Calculated properties

We ran DFT (PBE) on monoclinic Ba4Zn3CdO4Se4 [Pm] (remark: doubtful: the cell and its end members may not have kept one structure) and found that its energy of mixing from BaZnOSe and BaCdOSe in the Pm structure is 2.990 meV/atom.
When a (110) film of MgCd (about 8 Å thick, with Sc for the outermost Cd) is calculated with DFT (PBE), the work function is 3.4 eV.
We ran r2SCAN+rVV10 on rhombohedral GeSb2Se2Te2 [R3m] and found that its hole mass (harmonic mean over directions) is 0.239 m_e.
When a sheet of trigonal PtS2 [P-3m1] (3-layer slab) is calculated with PBE+D3(BJ), the cleavage energy is 0.6 J/m².
We ran PET-MAD-S 1.6+D3(BJ) (machine-learned potential) on cubic CdF2 and found that its formation energy is -2.5 eV per atom. In the lab, it shows a formation enthalpy of -700.4 kJ/mol, or -2.42 eV/atom (C1 (fluorite), 298.15 K).
When the (010) surface of LiInSe2 [Pna21] (8.6 Å film) is calculated with r2SCAN+rVV10, the electron affinity is 4.0 eV.
We ran PBE+U on a (010)-oriented surface of monoclinic Li2VO3 [Cc] (8.5 Å slab) and found that its calculated band gap is 1.2 eV.
When the (11-20) surface of Ni2PAs [P-6m2] (3.5 Å film) is calculated with DFT (PBEsol), the density of states within about 0.2 eV of the Fermi level is 0.511 states/eV per atom.
We ran r2SCAN meta-GGA on neutral antisite S on the Pb sublattice (SPb) (site 3 of 3) in monoclinic SnPb5S4Se2 [P2/m] (simulation box of 24 atoms) and found that its mean outward shift of the defect site's first shell of neighbours is 0.117 Å and its largest shift of a host atom is 0.298 Å.
We ran DFT-LDA on a (11-20)-oriented surface of trigonal CdHg2S3 [P3m1] (4.2 Å slab) and found that its ionization energy is 5.9 eV.
We ran r2SCAN+D4 on a (110)-oriented surface of cubic GdLi [Pm-3m] (5.2 Å slab) and found that its magnetic moment is 4.5 μB per atom.
We ran r2SCAN meta-GGA on a Hg atom occupying an Al lattice site (HgAl) in rhombohedral ordered Sc0.75Al0.25N [R-3m] (1/4 substitution) and found that its lattice constant a is 3.163 Å, its lattice constant c is 30.56 Å, its mean distance from the doped site to its 6 nearest neighbours is 2.308 Å and its change in volume per atom is 3.491 %.
When orthorhombic ordered W0.125Mo0.875N [Pmm2] is calculated with WC, the density of states within about 0.4 eV of the Fermi level is 0.409 states/eV per atom.
When a (100)-oriented surface of tetragonal GeSc2Te4 [I-4m2] (5.9 Å slab) is calculated with HSE03, the electron affinity is 3.9 eV.
We ran PBE0@PBE on a (100)-oriented surface of polar orthorhombic ZrO2 (7.9 Å slab) and found that its ionization energy is 8.9 eV.
When a N atom occupying a S lattice site (NS) in cubic PaSO [F-43m] (1/8 substitution) is calculated with r2SCAN+SOC, the density of states within about 0.4 eV of the Fermi level is 1.107 states/eV per atom.
When a neutral missing C atom (VC) in rhombohedral Zr2CN [R-3m] (simulation box of 28 atoms) is calculated with DFT (PBEsol), the mean outward shift of the defect site's first shell of neighbours is 0.093 Å and the largest shift of a host atom is 0.095 Å.
We ran DFT (PBE) on a (001)-oriented surface of rock salt ZrN (13.7 Å slab) and found that its work function is 2.3 eV. Experimentally, ZrN (Fm-3m) has a work function of 3.9 eV.
We ran PBE+D3(BJ) on a sheet of monoclinic ZrMoSe4 [Cm] (1L) and found that its mean distance to the nearest neighbour is 2.584 Å, its height between the outermost atoms is 3.501 Å, its lattice constant a is 3.446 Å and its lattice constant b is 6.032 Å.
When tetragonal ordered Hg0.5Mg0.5S [P4/mmm] is calculated with DFT (PBEsol), the volume is 19 Å³ per atom.
We ran WC+SOC on the (001) surface of In [I4/mmm] (11.3 Å film) and found that its density of states within about 0.2 eV of the Fermi level is 0.528 states/eV per atom.
We ran HSEsol on the (11-20) surface of delafossite AgInO2 [R-3m] (9.8 Å film) and found that its electron affinity is 4.2 eV.
When Hf2CN [P4/mmm] is calculated with DFT (PBE), the volume is 12 Å³ per atom.
We ran MS2 on the (110) surface of zinc-blende CdSe [F-43m] (12.9 Å film) and found that its electron affinity is 4.4 eV. Experimentally, CdSe (P63mc) has an electron affinity of 4.95 eV (approximate value).